Simulation summary

With r²SCAN, we obtain for CaF10Sr4 in I4/m (at 300 kelvin) a wavenumber below which vibrational modes carry 50% of the heat current of 62 cm⁻¹ and a wavenumber below which vibrational modes carry 90% of the heat current of 205 cm⁻¹.

Calculations on Ca3CrN3 in Cmcm (at 300 kelvin) with r²SCAN yield a wavenumber below which vibrational modes carry 50% of the heat current of 75 cm⁻¹ and a wavenumber below which vibrational modes carry 90% of the heat current of 206 cm⁻¹.

Calculations on MgO5V2 in Cmcm (at 300 kelvin) with r2SCAN+U yield a wavenumber below which vibrational modes carry 50% of the heat current of 61 cm⁻¹ and a wavenumber below which vibrational modes carry 90% of the heat current of 415 cm⁻¹.

With r2SCAN+rVV10, we obtain for In4S3 in Pnnm (at 300 kelvin) a wavenumber below which vibrational modes carry 50% of the heat current of 23 cm⁻¹ and a wavenumber below which vibrational modes carry 90% of the heat current of 93 cm⁻¹.

Calculations on IMoS in F-43m (at 300 kelvin) with r²SCAN yield a wavenumber below which vibrational modes carry 50% of the heat current of 49 cm⁻¹ and a wavenumber below which vibrational modes carry 90% of the heat current of 85 cm⁻¹.

Calculations on β-plumbic oxide (at 300 kelvin) with r²SCAN yield a wavenumber below which vibrational modes carry 50% of the heat current of 69 cm⁻¹ and a wavenumber below which vibrational modes carry 90% of the heat current of 178 cm⁻¹.

Calculations on Al2P4Sr3 in C2/c (at 600 kelvin) with r²SCAN yield a wavenumber below which vibrational modes carry 50% of the heat current of 42 cm⁻¹ and a wavenumber below which vibrational modes carry 90% of the heat current of 123 cm⁻¹.

With r²SCAN, we obtain for CrB-type yttrium monosilicide (at 300 kelvin) a wavenumber below which vibrational modes carry 50% of the heat current of 88 cm⁻¹ and a wavenumber below which vibrational modes carry 90% of the heat current of 133 cm⁻¹.

Calculations on Ca6O8Pd in Fm-3m (at 600 kelvin) with r²SCAN yield a wavenumber below which vibrational modes carry 50% of the heat current of 80 cm⁻¹ and a wavenumber below which vibrational modes carry 90% of the heat current of 247 cm⁻¹.

Calculations on iron orthotantalate (FeTaO4) in Pbcn (at 600 kelvin) with r2SCAN+U yield a wavenumber below which vibrational modes carry 50% of the heat current of 66 cm⁻¹ and a wavenumber below which vibrational modes carry 90% of the heat current of 253 cm⁻¹.

Calculations on orthorhombic copper(II) tantalate (at 600 kelvin) with r²SCAN yield a wavenumber below which vibrational modes carry 50% of the heat current of 75 cm⁻¹ and a wavenumber below which vibrational modes carry 90% of the heat current of 140 cm⁻¹.

With r2SCAN+U, we obtain for O7Si2VZr in C2 (at 600 kelvin) a wavenumber below which vibrational modes carry 50% of the heat current of 72 cm⁻¹ and a wavenumber below which vibrational modes carry 90% of the heat current of 303 cm⁻¹.

Calculations on CsRbWS4 in P21/m (at 300 K) with r2SCAN+rVV10 yield a wavenumber below which vibrational modes carry 50% of the heat current of 23 cm⁻¹ and a wavenumber below which vibrational modes carry 90% of the heat current of 55 cm⁻¹.

Calculations on BaSiSr in Pnma (at 600 kelvin) with r²SCAN yield a wavenumber below which vibrational modes carry 50% of the heat current of 32 cm⁻¹ and a wavenumber below which vibrational modes carry 90% of the heat current of 116 cm⁻¹.

With r²SCAN, we obtain for ZnMnAlS4 in Imma (at 600 K) a wavenumber below which vibrational modes carry 50% of the heat current of 61 cm⁻¹ and a wavenumber below which vibrational modes carry 90% of the heat current of 159 cm⁻¹.

With r2SCAN+rVV10, we obtain for AsBa2NZn in P21/m (at 600 kelvin) a wavenumber below which vibrational modes carry 50% of the heat current of 40 cm⁻¹ and a wavenumber below which vibrational modes carry 90% of the heat current of 111 cm⁻¹.

Calculations on CaNiGe2O6 in C2/c (at 300 K) with r2SCAN+U yield a wavenumber below which vibrational modes carry 50% of the heat current of 70 cm⁻¹ and a wavenumber below which vibrational modes carry 90% of the heat current of 200 cm⁻¹.

Calculations on wurtzite-derived Mg2N3P (at 600 kelvin) with r²SCAN yield a wavenumber below which vibrational modes carry 50% of the heat current of 113 cm⁻¹ and a wavenumber below which vibrational modes carry 90% of the heat current of 321 cm⁻¹.

Calculations on GdKTe4 in P4/nbm (at 600 kelvin) with r2SCAN+rVV10 yield a wavenumber below which vibrational modes carry 50% of the heat current of 36 cm⁻¹ and a wavenumber below which vibrational modes carry 90% of the heat current of 81 cm⁻¹.

Calculations on Ag2AlTe3 in Cc (at 300 kelvin) with r2SCAN+rVV10 yield a wavenumber below which vibrational modes carry 50% of the heat current of 18 cm⁻¹ and a wavenumber below which vibrational modes carry 90% of the heat current of 66 cm⁻¹.

Calculations on LaYO3 in Ibca (at 300 K) with r²SCAN yield a wavenumber below which vibrational modes carry 50% of the heat current of 45 cm⁻¹ and a wavenumber below which vibrational modes carry 90% of the heat current of 124 cm⁻¹.

Calculations on OS2Y2 in P21/c (at 300 kelvin) with r²SCAN yield a wavenumber below which vibrational modes carry 50% of the heat current of 55 cm⁻¹ and a wavenumber below which vibrational modes carry 90% of the heat current of 163 cm⁻¹.

Calculations on CaBe2P2 in P-3m1 (at 300 K) with r²SCAN yield a wavenumber below which vibrational modes carry 50% of the heat current of 145 cm⁻¹ and a wavenumber below which vibrational modes carry 90% of the heat current of 263 cm⁻¹.

Calculations on CaO4Ru in Pbcn (at 300 kelvin) with r²SCAN yield a wavenumber below which vibrational modes carry 50% of the heat current of 65 cm⁻¹ and a wavenumber below which vibrational modes carry 90% of the heat current of 200 cm⁻¹.

With r²SCAN, we obtain for aluminium monoxycarbide (Al2CO) in Pna21 (at 600 kelvin) a wavenumber below which vibrational modes carry 50% of the heat current of 155 cm⁻¹ and a wavenumber below which vibrational modes carry 90% of the heat current of 347 cm⁻¹.

Calculations on scandium sesquiselenide (Sc2Se3) in Fddd (at 300 kelvin) with r²SCAN yield a wavenumber below which vibrational modes carry 50% of the heat current of 45 cm⁻¹ and a wavenumber below which vibrational modes carry 90% of the heat current of 107 cm⁻¹.

With r²SCAN, we obtain for AlCuGaO4 in P4122 (at 300 kelvin) a wavenumber below which vibrational modes carry 50% of the heat current of 71 cm⁻¹ and a wavenumber below which vibrational modes carry 90% of the heat current of 131 cm⁻¹.

Calculations on CeOPZn in R-3m (at 600 kelvin) with r²SCAN yield a wavenumber below which vibrational modes carry 50% of the heat current of 48 cm⁻¹ and a wavenumber below which vibrational modes carry 90% of the heat current of 114 cm⁻¹.

With r2SCAN+U, we obtain for monoclinic iron(III) arsenate (at 600 kelvin) a wavenumber below which vibrational modes carry 50% of the heat current of 58 cm⁻¹ and a wavenumber below which vibrational modes carry 90% of the heat current of 203 cm⁻¹.

With r²SCAN, we obtain for Cr4CuFeSe8 in F-43m (at 300 kelvin) a wavenumber below which vibrational modes carry 50% of the heat current of 46 cm⁻¹ and a wavenumber below which vibrational modes carry 90% of the heat current of 91 cm⁻¹.

With r²SCAN, we obtain for Zn3BeS4 in I-42m (at 300 K) a wavenumber below which vibrational modes carry 50% of the heat current of 49 cm⁻¹ and a wavenumber below which vibrational modes carry 90% of the heat current of 94 cm⁻¹.

Calculations on Zr3O in R32 (at 600 K) with r²SCAN yield a wavenumber below which vibrational modes carry 50% of the heat current of 82 cm⁻¹ and a wavenumber below which vibrational modes carry 90% of the heat current of 145 cm⁻¹.